Compound, Symmetry, Method, Reflectance at a wavelength of 450 nm [%], Reflectance at a wavelength of 550 nm [%], Reflectance at a wavelength of 633 nm [%], Reflectance at a wavelength of 650 nm [%]
Os3 Th7, P63mc, r2SCAN, 59, 63, 65, 66
Al1 Ge1 Pt5, P4/mmm, r2SCAN, 66, 60, 63, 64
La2 Pd4 Zn3, Cmce, r2SCAN, 47, 50, 53, 54
Hf1 Ir6 Ru1, P4/mmm, r2SCAN, 63, 66, 66, 66